Simulation summary

Compound  Space group  System  Method  Remark  Result
4H-SiC  -  Ge_{Si}-Mg_{Si}, at the h site of Si and the k site of Si, spin moment 2 μB in charge state 0 and 1 μB in charge state -1  DD-r2SCAN  the pair isn't bound at some charges; such values missed their lab check  vertical emission energy for recombination of a conduction band electron with the defect in charge state 0 2.32 eV; E_abs for electron photoemission to the conduction band from q = -1 (vertical) 2.99 eV; vertical optical emission energy, defect to valence band, charge -1 before capture 0.51 eV; vertical absorption energy for exciting a valence band electron to the defect at charge 0 1.18 eV
hexagonal La2O3  P-3m1  F on O's site, on the O site with 6 La neighbours at a mean 2.73 Å, net spin 0 μB at charge +1 and 1 μB at charge 0  r²SCAN  the host also self-traps holes; such energies were too low in their lab check  vertical optical emission energy, defect to valence band, charge 0 before capture 3.36 eV
corundum (Al₂O₃)  -  Zr_{Al}, μ_tot(q = +1) = 0 μB, μ_tot(q = 0) = 1 μB  r²SCAN  such energies were too low in their lab check  vertical emission energy for recombination of a conduction band electron with the defect in charge state +1 0.63 eV; E_abs for electron photoemission to the conduction band from q = 0 (vertical) 2.89 eV; vertical optical emission energy, defect to valence band, charge 0 before capture 4.27 eV; vertical absorption energy for exciting a valence band electron to the defect at charge +1 6.52 eV
monoclinic HfO2  P21/c  interstitial W, net spin 1 μB at charge -3 and 0 μB at charge -4  DD-r2SCAN  one charge is never the lowest (negative U); the host also self-traps holes; such values missed their lab check  vertical optical emission energy, defect to valence band, charge -4 before capture 5.03 eV